Simulation summary

## Tm5Pb3Ge (space group P63/mcm), (11-20) surface
DFT (PBEsol) results
surface energy per unit area: 1.1 J/m^2

## Mg₁₁NiO₁₂ (magnesium nickel oxide) (space group P4/mmm, no. 123), temperature: 300, grain: 20, mass of: Ni, mass: 24.3
Boltzmann equation in r²SCAN+U, with Ni's mass set to 24.3 results
average frequency-normalised phonon broadening at room temperature from Boltzmann transport in r2SCAN+U with a modified mass for one element: 0.69 %
ratio of four-phonon to total scattering for heat-transporting modes at room temperature in an r2SCAN+U BTE calculation with the mass of one atomic species altered: 8.8 %
κ-weighted median phonon MFP at room temperature with mass substitution on one element (Boltzmann transport, r2SCAN with Hubbard U): 42.7 nm

## ordered AlAs₀.₂₅P₀.₇₅ (space group Amm2, no. 38)
r²SCAN+rVV10 results
shear modulus: 49 GPa
elastic modulus (E): 125 GPa

## pyrite-type PtP2 (space group Pa-3), (201) surface
r2SCAN meta-GGA results
remark: may be polar
surface energy per unit area: 2.0 J/m^2

## VCu5AgBe3 (space group P4mm)
r2SCAN meta-GGA results
E_f: 0.0 eV/atom

## Ta₇Nb₁₁Te₂₄ (tantalum niobium telluride) (space group P2/m, no. 10)
r2SCAN meta-GGA results
spin polarization of the current (negative for minority spin): -8 %
min. plasma freq. over all directions: 1.27 eV
maximum ωp along any direction with the r2SCAN meta-GGA: 2.22 eV
ρλ product: 39.9 10⁻¹⁶ Ω m²
product of bulk resistivity and mean free path along the most favourable axis: 28.1 10⁻¹⁶ Ω m²
ρλ along the worst axis: 77.9 10⁻¹⁶ Ω m²

## Zr₁₀Sn₃Te₃ (zirconium tin telluride) (space group P-62m, no. 189), without spin polarization
r²SCAN+rVV10 results
crystal density: 7.62 g/cc
atomization energy per atom: 5.52 eV/atom
electronic DOS g(EF): 0.633 per eV per atom

## NdAsSe (space group Pnma)
r²SCAN+rVV10 results
shear modulus: 49 GPa
elastic modulus (E): 122 GPa

## Pt₆Si₅ (platinum silicide) (space group P2₁/m, no. 11)
r²SCAN, Reuss's bound at 300 K results
bulk modulus (Reuss bound) at room temperature calculated with r²SCAN: 186.6 GPa

## ZnBeTe2 (space group P-4m2), temperature: 300
Boltzmann equation in r²SCAN+rVV10 results
average κ_lat (r2SCAN+vdW, 300 K): 21.4 W/(m·K)
κ_lat along the lowest-conductivity axis (T = 300 K, BTE, r²SCAN): 18.86 W/(m·K)
max/min LTC anisotropy at room temperature (DFT-r2SCAN + BTE): 1.20
⟨Γ/ω⟩ (phonon BTE, r2SCAN, 300 K): 0.50 %
r2SCAN BTE coherent share of κ_lat at room temperature: 0.19 %

## BaAu₂Ga₂ intermetallic (space group I4/mmm, no. 139)
r²SCAN+rVV10 results
E_f: -0.6 eV/atom

## Nb₄C₃Cl₂ (space group P-3m1, no. 164)
r²SCAN+D4 results
E_f: -1.0 eV/atom